At the HSE06+SOC level, the interface of Al0.1875Ga0.8125As0.875P0.125 with In0.0625Al0.9375P, (110) orientation, at the in-plane lattice constant of Al0.1875Ga0.8125P shows a CBO (second layer relative to the first layer) of -0.240 eV, a VBO (first layer relative to the second layer) of 1.08 eV, a computed energy gap of the first layer of 1.28 eV and a computed energy gap of the second layer of 2.12 eV.
According to r2SCAN+rVV10, LiCl (100) (Fm-3m)/ZnP2 (001) (P43212) has a work of interfacial separation of 0.289 J/m^2, a d_min (film–substrate) of 2.80 Å and an interface dipole of -0.316 eV.
At the r2SCAN+rVV10 with HSE06 band edges level, 1L-MoSeS/1L-ZrS2 (remark: this method failed a lab check: barrier for holes) shows a VBO (bottom layer relative to the top layer) of -0.678 eV.
According to r2SCAN+rVV10 with HSE06 band edges, CaPdF6 (01-12) (R-3)/Al4C3 (0001) (R-3m) has a VBO (film relative to the substrate) of -2.94 eV and a CBO (film relative to the substrate) of -0.648 eV.
At the r2SCAN+rVV10 with HSE06 band edges level, ZnO (11-20) (P63mc)/GaP (110) (F-43m), lattice match 2 shows a VBO (film relative to the substrate) of -2.09 eV and a CBO (film relative to the substrate) of -1.78 eV.
At the r2SCAN+rVV10 with HSE06 band edges level, Ag (111) (Fm-3m)/KAlF4 (001) (P4/mbm) (remark: this method failed a lab check: a barrier's change between two metals on one substrate) shows an n-type barrier height of 5.53 eV and a p-type barrier height of 4.16 eV.
At the r2SCAN+rVV10 with HSE06 band edges level, F-43m GaSb(110) on Fd-3m Y2Ti2O7(110) shows a VBO (film relative to the substrate) of 3.99 eV and a CBO (film relative to the substrate) of 0.101 eV.
At the r2SCAN+rVV10 level, LaMg2 (100) (Fd-3m)/TiN (100) (Fm-3m) shows a work of interfacial separation of 1.70 J/m^2, a d_min (film–substrate) of 2.12 Å and a contact potential difference Φ(film) − Φ(substrate) of 0.797 eV.
According to r²SCAN, VSi on amorphous Al2O3 (remark: a learned potential made the glass; this method failed a lab check: effective work function on HfO₂) has an effective workfunction Φ_eff of 4.23 eV.
At the r2SCAN+rVV10 level, Cs2HgO2 (001) (I4/mmm)/AlP (100) (F-43m) shows a work of interfacial separation of 0.571 J/m^2, a d_min (film–substrate) of 1.69 Å and an interface dipole of -1.43 eV.
At the r2SCAN+rVV10 with HSE06 band edges level, F-43m YPtSb(110) on I-42d CuInSe2(110) shows a VBO (film relative to the substrate) of 0.903 eV and a CBO (film relative to the substrate) of 0.804 eV.
According to r2SCAN+rVV10, IrO2 (110) (P42/mnm)/Mg2NF (001) (I41/amd) has a d_min (film–substrate) of 1.87 Å and an interface dipole of 2.19 eV.
According to r²SCAN, Sc11Ir4 (space group Fm-3m, No. 225) has a magnetic moment of 0.0 μB per atom.
At the r2SCAN+rVV10 with HSE06 band edges level, RbBr (110) (Fm-3m)/Si (100) (Fd-3m), lattice match 4 shows a VBO (film relative to the substrate) of -3.02 eV and a CBO (film relative to the substrate) of 1.23 eV.
According to r2SCAN+rVV10, Ti(0001) on NaCl(110) (rock salt structure) has an interfacial distance of 2.01 Å.
At the r2SCAN+rVV10 with HSE06 band edges level, Fm-3m Ba2MgWO6(110) on Pm-3m BaSnO3(110), fit 2 shows a VBO (film relative to the substrate) of -0.0878 eV and a CBO (film relative to the substrate) of 1.62 eV.
According to r2SCAN+rVV10 with HSE06 band edges, 1L-phosphorene/1L-PtTe2 has a CBO (top layer relative to the bottom layer) of 0.178 eV.
At the r2SCAN+rVV10 level, Au (111) (Fm-3m)/PrNbO4 (22-1) (C2/c) (remark: this method failed a lab check: work of separation) shows a work of interfacial separation of 0.807 J/m^2.
According to r2SCAN with hybrid band edges, the amorphous Y0.5Zr0.5O1.27N0.32/4H-SiC heterojunction (remark: a learned potential made the glass) has a ΔEv (barrier for holes) of 1.42 eV.
At the r2SCAN+rVV10 with HSE06 band edges level, Sr2Nb2O7 (010) (Cmc21)/Ge (110) (Fd-3m) shows a VBO (film relative to the substrate) of -3.97 eV and a CBO (film relative to the substrate) of -0.588 eV.
According to r2SCAN+rVV10, Fm-3m ZrN(100) on Fm-3m Co(100) has a work of interfacial separation of 2.49 J/m^2, a d_min (film–substrate) of 2.17 Å and a contact potential difference Φ(film) − Φ(substrate) of -2.37 eV.
At the r²SCAN level, TaIr (space group Pmma, No. 51) shows a computed energy gap of 0.0 eV.
At the r2SCAN+rVV10 level, Pbcn W2C(010) on Pm-3m TbMg(110), fit 2 shows a work of interfacial separation of 3.86 J/m^2 and a d_min (film–substrate) of 2.32 Å.
According to r2SCAN+rVV10, CuAl2 (211) (I4/mcm)/SrCu2O2 (100) (I41/amd) has a d_min (film–substrate) of 1.71 Å and an interface dipole of 1.10 eV.